First-principles data

crystal; space group; system; theory; result; experimental value
CoCd3O4 (cobalt cadmium oxide); #6; -; MACE-MPA-0 (machine-learned potential); Debye temperature derived from elastic moduli 249.8 K; -
zinc-blende CdSe; F-43m; -1.5% uniaxial strain along [001]; vdW-DF-C09; theoretical min. direct gap 0.554 eV; unstrained CdSe (sphalerite, F-43m): band gap = 1.7 eV (300 K, direct)
TiBO3; R-3c; on the lattice of LuBO3; RPBE+U; "electronic DOS in a window of about ±0.2 eV centered on the Fermi energy 0.736 states/eV per atom; spin polarization around the Fermi energy 100 %; maximum local spin moment 0.969 μB"; -
lanthanum nickel borocarbide; #139; lattice parameters set to LuNi2B2C values; rSCAN; electronic DOS in a window of about ±0.2 eV centered on the Fermi energy 0.472 states/eV per atom; -